Simulation summary

Within ωB97X-D3(BJ), the ScCl₃ + H → ScCl₂ + HCl abstraction transition state in the gas phase (reaction path with spin multiplicity 2) is found to have a Sc-Cl distance (breaking bond) of 2.59 Å, a Sc-Cl Mayer bond order (breaking bond) of 0.41, a H-Cl distance (forming bond) of 1.32 Å and a H-Cl Mayer bond order (forming bond) of 0.85.
Within PBE0-D3(BJ), gaseous ScCl3(CO) is found to have a Sc-Cl distance (centre to ligand) of 2.283 Å, a Sc-C distance (centre to ligand) of 2.412 Å, an intrinsic atomic orbital charge on the central Sc of 1.19 e and a Bader charge on the central Sc of 1.99 e.
gaseous ScCl2(OiPr)⁺ (doublet, cation of: dichloro(isopropoxo)scandium) was studied in ωB97X-D3(BJ), where its Sc-Cl distance (center to ligand) equals 2.221 Å, its Sc-O distance equals 2.035 Å, its Cl-Sc-Cl angle equals 120 degrees, its smallest Cl-Sc-O angle equals 104 degrees and its largest Cl-Sc-O angle equals 109 degrees.
gaseous ScCl⁺ (doublet, cation of: scandium monochloride) was studied in ωB97X-D3(BJ), where its Sc-Cl distance equals 2.222 Å.